First-principles data

[HSE06+D3(BJ)] ZrTiSnS6 (#156): mean electron effective mass = 0.69 electron masses
[DFT-LDA] RbSrTlCl6 (P312): mean electron effective mass = 0.88 electron masses
[GGA-PBEsol] SrCaZn2Te2O10 (#5): mean electron effective mass = 0.35 electron masses
[GGA-PBEsol] GaAl2B2N5 (Imm2): mean electron effective mass = 0.42 electron masses
[DFT-LDA] Zn3InGaS6 (#160): mean electron effective mass = 0.18 electron masses
[r²SCAN] SrPbSO6 (#149): mean electron effective mass = 0.45 electron masses
[mBJ] Mg6SO3Se2 (P1): mean electron effective mass = 0.34 electron masses
[GGA-PBEsol] Sc5InN6 (Pmmm) (remark: doubtful): mean electron effective mass = 0.24 electron masses
[DFT-LDA] CsRbNa4Cu2S4 (#65): mean electron effective mass = 0.33 electron masses
[r²SCAN] Sc4GeO8 (#12): mean electron effective mass = 0.95 electron masses
[GGA-PBEsol] MgIn2PbCl6 (R3) (remark: doubtful): mean electron effective mass = 0.64 electron masses
[GGA-PBEsol] FrCsIn2S4 (#5): mean electron effective mass = 0.30 electron masses
[GGA-PBEsol] Be2Zn2Te3Se (#5): mean electron effective mass = 0.27 electron masses
[r2SCAN+SOC] K3AgBr3I (#8): mean electron effective mass = 0.40 electron masses
[GGA-PBEsol] Ag3ScIn2Te6 (#5): mean electron effective mass = 0.19 electron masses
[MS2] Sr2AuP (#160): mean electron effective mass = 0.41 electron masses
[HLE17] AlGa2PSb2 (#119): mean electron effective mass = 0.06 electron masses
[r²SCAN] Cs2HgGeSe4 (I-42m) (remark: doubtful): mean electron effective mass = 0.53 electron masses
[WC] SrMgO2 (P4/mmm): mean electron effective mass = 0.27 electron masses
[r²SCAN] CsK2F3 (#164): mean electron effective mass = 0.47 electron masses
[r2SCAN+SOC] InAl2Ga2As5 (Imm2): mean electron effective mass = 0.08 electron masses
[HSE] Mg2CdSnS4 (#160): mean electron effective mass = 0.30 electron masses
[r²SCAN] TaRuP (#216): mean electron effective mass = 0.30 electron masses
[AM05] KRbBi2S4 (C2): mean electron effective mass = 0.48 electron masses
[GGA-PBEsol] Ca2ZnO3 (#164): mean electron effective mass = 0.38 electron masses
[DFT-LDA] Zn4SeTe3 (#160): mean electron effective mass = 0.07 electron masses
[SOGGA] InScO3 (#161): mean electron effective mass = 0.38 electron masses
[M11-L] YMoN3 (#40): mean electron effective mass = 0.86 electron masses
[WC] CaZnSi2N4 (#82): mean electron effective mass = 0.33 electron masses
[mBEEF] Na2GaAlO4 (#82): mean electron effective mass = 0.41 electron masses
[HSE03] Ca2Mg2AsS2Cl (#44): mean electron effective mass = 0.25 electron masses
[HSE06+D3(BJ)] HfZr2S3Se3 (#156): mean electron effective mass = 0.60 electron masses